{"compound": "MoTaCN", "space_group": "P3m1", "system": "Ti substituting for Ta (Ti_Ta) (next to 6 C), 1 of 8 replaced", "method": "r2SCAN", "remark": "doubtful: the cell isn't fully relaxed", "energy of substitution [eV]": -0.53}
{"compound": "ordered In₀.₅Ga₀.₅As₀.₂₅Sb₀.₇₅", "space_group": "R3m", "system": "Si substituting for In (Si_In) (site 2 of 2), 1 of 8 replaced", "method": "PBE", "DOS near EF (about ±0.4 eV) [states/eV per atom]": 0.113}
{"compound": "TiTaO4", "space_group": "Cmmm", "method": "r2SCAN+rVV10", "DOS near EF (about ±0.2 eV) [states/eV per atom]": 0.443, "electron spin polarization in an energy window around EF [%]": 72.84, "largest atomic spin magnetic moment [μ_B]": 0.526}
{"compound": "Ni₄HfY", "space_group": "F-43m", "method": "PBE", "crystal density [g/cm^3]": 9.498, "nearest-neighbor distance averaged over all atoms [Å]": 2.630, "a [Å]": 7.055, "mean separation ⟨d⟩ between hafnium and its 16 closest neighbors [Å]": 2.956, "mean separation ⟨d⟩ between yttrium and its 16 closest neighbors [Å]": 2.958}